Calculated properties

At the DFT (PBE) level, Mo2SSe2Te in P3m1 (P3m1 ordered phase, 27% dissimilar pairs) (remark: doubtful: it includes the strain energy of another functional's geometry) shows an energy measured from that of the P3m1 ordering with an unlike-pair fraction of 31% of -2.738 meV/atom.